First-principles data

When Al4NiRh2Ir (10-10) in R-3m (4.8 Å film) is calculated with HISS (remark: doubtful: it includes the strain energy of another functional's geometry), the surface energy per unit area is 2.32 J m-2.

We ran HSE06 on ordered Cd0.8Zn0.2Te (010) in Cm (6.8 Å film) and found that its surface energy per unit area is 0.26 J m-2.

We ran LDA on the (110) surface of TiNiCuAl in F-43m (6.2 Å film) (remark: doubtful: it includes the strain energy of another functional's geometry) and found that its surface energy per unit area is 2.19 J m-2.

We ran WC on AlCuAg (001) in P2_1/m (8.2 Å film) (remark: doubtful: it includes the strain energy of another functional's geometry) and found that its surface energy per unit area is 1.63 J m-2.

When InCuPdTi (110) in F-43m (6.7 Å film) is calculated with GGA-PBEsol, the surface energy per unit area is 1.64 J m-2.

When ZrRb2Br6 (111) in Fm-3m (18.4 Å film) is calculated with HSE06, the surface energy per unit area is 0.04 J m-2.

When Ir3Nb2Mg (110) in P4/mmm (6.2 Å film) is calculated with HSE03 (remark: doubtful: it includes the strain energy of another functional's geometry), the surface energy per unit area is 2.34 J m-2.

When Ruddlesden-Popper Fe2Sr3O6 (101) in I4/mmm (7.5 Å film) is calculated with r2SCAN+rVV10 (remark: not the ground state), the surface energy per unit area is 1.04 J m-2.

We ran r²SCAN on RhScAs (10-10) in P-62m (11.4 Å film) and found that its surface energy per unit area is 1.65 J m-2.

We ran r²SCAN on Zn2Au2LaMg (11-20) in P-3m1 (4.5 Å film) and found that its surface energy per unit area is 1.05 J m-2.

When the (10-10) surface of MgTiN2 in R-3m (5.2 Å film) is calculated with GGA-PBEsol, the surface energy per unit area is 2.91 J m-2.

We ran WC on CuAu3 (0001) in P6_3/mmc (11.7 Å film) and found that its surface energy per unit area is 1.34 J m-2.

When Al8Ru (100) in I4/mmm (12.6 Å film) is calculated with PET-OMat-S (machine-learned potential), the surface energy per unit area is 0.96 J m-2.

We ran HSEsol+SOC on Sn2Ta (0001) in P6_422 (12.3 Å film) (remark: doubtful: it includes the strain energy of another functional's geometry) and found that its surface energy per unit area is 1.50 J m-2.

We ran GGA-PBEsol on Mo2Ti3WC6 (110) in C2/m (8.6 Å film) and found that its surface energy per unit area is 2.53 J m-2.

We ran HSE06 on BiAuSr (110) in F-43m (10.0 Å film) (remark: doubtful: it includes the strain energy of another functional's geometry) and found that its surface energy per unit area is 0.55 J m-2.